At the rev-vdW-DF2 level, a neutral V<sub>Mo</sub> center (next to 6 Te) in ordered MoS<sub>0.5</sub>Te<sub>1.5</sub> (space group P3m1) (24-atom host supercell) shows a mean outward shift of the defect site's first shell of neighbours of -0.093 Å and a largest shift of a host atom of 0.105 Å.
According to DFT (PBEsol), a neutral V<sub>Cu</sub> center (next to 2 Ag, 7 Al and 3 Cu) in AgAl<sub>5</sub>Cu<sub>4</sub> (space group Cm) (30-atom host supercell) has a mean outward shift of the defect site's first shell of neighbours of -0.034 Å and a largest shift of a host atom of 0.111 Å.
According to DFT (PBE), a neutral Mo vacancy (site 2 of 2) in δ-MoN (space group P63mc) (32-atom cell) has a mean outward shift of the defect site's first shell of neighbours of 0.003 Å and a largest shift of a host atom of 0.129 Å.
At the DFT (PBEsol) level, a neutral As vacancy in In4P3As (space group Amm2) (32-atom cell) shows a mean outward shift of the defect site's first shell of neighbours of -0.319 Å and a largest shift of a host atom of 0.400 Å.
At the DFT (PBEsol) level, a neutral V<sub>Ti</sub> center in GeMg<sub>2</sub>O<sub>6</sub>Ti (space group R3) (40-atom host supercell) shows a mean outward shift of the defect site's first shell of neighbours of 0.215 Å and a largest shift of a host atom of 0.304 Å.
At the DFT (PBE) level, a neutral Ca<sub>Zn</sub> center in CaIPZn (space group R3m) (28-atom host supercell) shows a mean outward shift of the defect site's first shell of neighbours of 0.049 Å and a largest shift of a host atom of 0.137 Å.
At the DFT (PBEsol) level, a neutral V<sub>Cd</sub> center (site 3 of 5) in ordered CdSe<sub>0.2</sub>Te<sub>0.8</sub> (space group Cm) (30-atom host supercell) shows a mean outward shift of the defect site's first shell of neighbours of -0.084 Å and a largest shift of a host atom of 0.371 Å.
At the DFT (r2SCAN) level, a neutral Au<sub>Li</sub> center in AuCdLi<sub>2</sub> (space group Fm-3m) (32-atom host supercell) shows a mean outward shift of the defect site's first shell of neighbours of 0.093 Å and a largest shift of a host atom of 0.104 Å.